{"compound": "Al2Ga3In3Sb8", "space_group": "Cm, no. 8", "system": "neutral F interstitial defect, 48-atom supercell, referenced to the pure elements", "method": "r2SCAN+D4+SOC", "remark": "doubtful: it includes the strain energy of another functional's geometry", "defect formation energy [eV]": -2.68}
{"compound": "ReSSe", "space_group": "I-4m2, no. 119", "system": "neutral S on the Se site, 24-atom supercell, referenced to the pure elements", "method": "DFT-HSE06", "remark": "doubtful: it includes the strain energy of another functional's geometry", "defect formation energy [eV]": 0.10}